the aqueous reaction H3PO4 + Si(OH)3(OSi(OH)2(NHSiH3)) → SiH3(NH2) + Si(OH)2(OSi(OH)3)(OP(O)(OH)2), undissociated molecules at 1 mol/L in pure water, no explicit solvent
functional: LC-ωPBE-D3(BJ)/SMD//B3LYP-D4
remark: checked against only a few measurements
Gibbs free energy of reaction at 25 °C: -36.8 kJ mol⁻¹

reaction H2O + GeCl(OH)2(OGeH3) → GeH3(OH) + GeCl(OH)3 in aqueous solution, 1 molar in pure water, molecules treated as undissociated, explicit solvent omitted
functional: ωB97M-V/SMD//B3LYP-D4
remark: checked against only a few measurements
Gibbs free energy of reaction at 25 °C: -1.9 kJ mol⁻¹
electronic reaction energy ΔE: 14.9 kJ mol⁻¹